Calculated properties

When Mo2 N3 Ti2 (I4/mmm, no. 139) (spin-orbit: if heavy) is calculated with isotropic Eliashberg theory in r2SCAN, the isotropic Migdal–Eliashberg critical temperature is 6.0 K.